First-principles data

amorphous mixed oxide of indium, gallium and zinc in the atomic proportions 5:1:3, Ga atom (neighbours O at 1.89, 1.91, 1.98 and 2.11 Å; H at 1.61 Å; nearest metal In at 2.99 Å; 1.61 Å from the defect) at an O vacancy with one H 3.8 Å away (charge -1; as H on metal; the missing O was bonded to 1 Ga and 2 Zn; the metals nearest to the vacant site are In at 1.6 Å, In at 1.8 Å, Zn at 1.9 Å, Zn at 3.5 Å and In at 3.6 Å) by r²SCAN ΔSCF (remark: not checked against measurements; a learned potential made the glass; it may ionize in a larger cell; metals trap two of the electrons, and in HSE06 such forms are almost never as stable as charge +1; without the cell's charged background, about 0.2 eV higher per unit of positive charge) -> Ga 2p chemical shift in binding energy, referenced to the average of all Ga sites in the defect-free film 0.33 eV
3C-SiC (space group F-43m), Ag on Si's site, 3C polytype, charge -2, spin 1/2, about C3v symmetry, nucleus: Ag with 4 C at 2.15 to 2.16 Å, part of the defect, 2.16 Å from the atom with the most spin by HSE06 hybrid DFT (remark: transition-metal guests' couplings missed their lab check; the orbital term is left out, and may be large) -> anisotropic ¹⁰⁷Ag hyperfine constant b (A∥ = a + 2b) -23.6 MHz